formula & space group & case & expt. & theory & result \\
\hline
Lu2SiO5 & I41/amd & - & Lu2SiO5 (C2/c): density = 7.35 g/cm³ (single crystal) & r²SCAN & crystallographic density Dx 6.849 g/cm3; mean nearest-neighbour (NN) spacing 1.853 Å; unit cell dimension a 5.807 Å; cell parameter along the c axis 13.17 Å; average distance from the Lu site to its 6 nearest neighbors 2.219 Å \\
AgNi2Co3 & P4/mmm & - & - & PBEsol & lowest zone-center optical phonon frequency (negative if imaginary) 88.86 cm-1 \\
HfMo3 & P4/mmm, tetragonal & - & - & r²SCAN+SOC & mean density of states in a window of roughly ±0.2 eV centred on EF 0.729 states/eV per atom; average vF 6.018 10⁵ m/s \\
Ti4NbCo5 & P4/mmm & at 1.5 GPa & - & r²SCAN & unit cell dimension a 2.997 Å; cell parameter along the c axis 15.01 Å; crystallographic density Dx 7.134 g/cm3; mean nearest-neighbour (NN) spacing 2.580 Å; minimum distance from Co to its nearest neighbors 2.554 Å; distance from Co to its farthest first-shell neighbor 2.997 Å \\